Calculated properties

| formula | symmetry | case | method | remark | result |
|---|---|---|---|---|---|
| alpha-quartz SiO$_{2}$ | P3$_{2}$21 | fluorine–fluorine complex (F$_{\mathrm{i}}$–F$_{\mathrm{O}}$), charge-state-specific ground-state geometry | DD-r²SCAN | not checked against measurements | relaxation volume (charge 0) 32.8 Å³; slope of the formation energy with tensile biaxial strain in the (001) plane (charge 0) -144 meV/%; slope of the formation energy with tensile strain under uniaxial stress along [100] (charge 0, minimum over orientations) -93 meV/%; slope of the formation energy with tensile strain under uniaxial stress along [100] (charge 0, maximum over orientations) -30 meV/% |
| theta-Al2O3 | C2/m | F on O's site next to interstitial H, in its lowest form at each charge | r2SCAN meta-GGA | not checked against measurements | relaxation volume (charge 0) 5.9 Å³; slope of the formation energy with tensile biaxial strain in the (001) plane (charge 0) -61 meV/%; slope of the formation energy with tensile strain under uniaxial stress along [100] (charge 0) -43 meV/% |
| 4H-SiC | - | fluorine interstitial, charge-state-specific ground-state geometry | DD-r²SCAN | not checked against measurements | relaxation volume (charge -1, Fermi level at the valence band top) 8.9 Å³; relaxation volume (charge -1, Fermi level at the conduction band bottom) 8.4 Å³; slope of the formation energy with tensile biaxial strain in the (001) plane (charge -1, Fermi level at the valence band top) -198 meV/%; slope of the formation energy with tensile strain under uniaxial stress along [100] (charge -1, Fermi level at the valence band top) -79 meV/% |
| monoclinic HfO$_{2}$ | P2$_{1}$/c | lithium–nitrogen complex (Li$_{\mathrm{i}}$–N$_{\mathrm{O}}$), charge-state-specific ground-state geometry | HSE06 hybrid DFT | not checked against measurements | relaxation volume (charge 0) 4.1 Å³; slope of the formation energy with tensile biaxial strain in the (001) plane (charge 0) -75 meV/%; slope of the formation energy with tensile strain under uniaxial stress along [100] (charge 0) -53 meV/% |
| GaN | - | oxygen–magnesium complex (O$_{\mathrm{N}}$–Mg$_{\mathrm{Ga}}$), charge-state-specific ground-state geometry | r2SCAN meta-GGA | not checked against measurements | relaxation volume (charge 0) 2.4 Å³; slope of the formation energy with tensile biaxial strain in the (001) plane (charge 0) -59 meV/%; slope of the formation energy with tensile strain under uniaxial stress along [100] (charge 0, minimum over orientations) -20 meV/%; slope of the formation energy with tensile strain under uniaxial stress along [100] (charge 0, maximum over orientations) -19 meV/% |
| diamond cubic Si | Fd-3m | interstitial Pt, in its lowest form at each charge | DD-r²SCAN | - | relaxation volume (charge +1, Fermi level at the valence band top) 14.9 Å³; relaxation volume (charge +1, Fermi level at the conduction band bottom) 12.1 Å³; slope of the formation energy with tensile biaxial strain in the (001) plane (charge +1, Fermi level at the valence band top, minimum over orientations) -132 meV/%; slope of the formation energy with tensile biaxial strain in the (001) plane (charge +1, Fermi level at the valence band top, maximum over orientations) -84 meV/%; slope of the formation energy with tensile strain under uniaxial stress along [110] (charge +1, Fermi level at the valence band top, minimum over orientations) -70 meV/%; slope of the formation energy with tensile strain under uniaxial stress along [110] (charge +1, Fermi level at the valence band top, maximum over orientations) -19 meV/% |
| AlN | - | lithium–boron complex (Li$_{\mathrm{Al}}$–B$_{\mathrm{Al}}$), charge-state-specific ground-state geometry | DD-r²SCAN | not checked against measurements | relaxation volume (charge 0) -5.6 Å³; slope of the formation energy with tensile biaxial strain in the (001) plane (charge 0) 70 meV/%; slope of the formation energy with tensile strain under uniaxial stress along [100] (charge 0, minimum over orientations) 7 meV/%; slope of the formation energy with tensile strain under uniaxial stress along [100] (charge 0, maximum over orientations) 46 meV/% |
| HfZrO$_{4}$ | Pc | zinc interstitial, chemically ordered alloy, most stable configuration on the diffusion path | r2SCAN meta-GGA | a rival form or path lies close; not checked against measurements | relaxation volume (charge +2, Fermi level at the valence band top) 12.5 Å³; relaxation volume (charge +2, Fermi level at the conduction band bottom) 16.7 Å³ |